{"compound": "MgTiCuZn", "space_group": "F-43m", "method": "WC", "density of states within about 0.2 eV of the Fermi level [states/eV per atom]": 0.518, "mean Fermi velocity [10⁵ m/s]": 4.304}
{"compound": "intermetallic BaLaZn4", "space_group": "P6/mmm, no. 191", "method": "HSE12s", "remark": "without LO-TO splitting", "highest zone-center phonon [cm⁻¹]": 149}
{"compound": "BaPtSn2Si", "space_group": "I4mm", "method": "DFT-PBEsol", "transverse speed of sound in a polycrystal [km/s]": 2.222, "elastic Debye temperature [K]": 256.2}
{"compound": "Ru2Ga3", "space_group": "I4/mmm", "method": "DFT (r2SCAN)", "formation energy [eV per atom]": -0.35}